Computed values

Task: estimate the PBEsol result for Mg5ZnGa4 [P4/mmm] (remark: without LO-TO splitting).
Answer: ω_max(Γ) 228 cm^-1

Task: estimate the PBEsol result for Ga3NPSb [Cm] (remark: without LO-TO splitting).
Answer: ω_max(Γ) 567 cm^-1

Q: What does PET-OMat-S (machine-learned potential) give for TaWMo2C4 [P3m1] (remark: without LO-TO splitting)?
A: The ω_max(Γ) is 723 cm^-1.

Q: What does PET-OMat-S (machine-learned potential) give for Ru2CoNi [P-6m2] (remark: without LO-TO splitting)?
A: The ω_max(Γ) is 273 cm^-1.